First-principles data

SiO₂(101) (α-cristobalite, 4.9 single silanols/nm²), band of the Si-O stretch of OH bonded to Si (mixed with the motion of the slab's own bonds; 2 modes per cell) at the reacting site before the step O-HfBr3* + NH3 → O-HfBr2(NH2)* + HBr (earlier: HfBr4 binds at O-H and loses Br as HBr), 1.6 nm² cell by r²SCAN+rVV10 → mean bond length ⟨r⟩ of the stretching bonds 1.616 Å, Cartesian IFC between the bonded atoms in the bond direction 28.6 eV/Å², proportion of the band due to the named motion 73 %